{"formula": "Ho3GaO6", "sg": "Cmc21", "xc": "r2SCAN", "wavenumber ν̃ of the most intense IR line [cm-1]": 320, "highest infrared intensity among the vibrational modes [km/mol]": 1511, "total infrared intensity [km/mol]": 7030, "maximum polar-mode LO frequency ωLO [cm-1]": 692}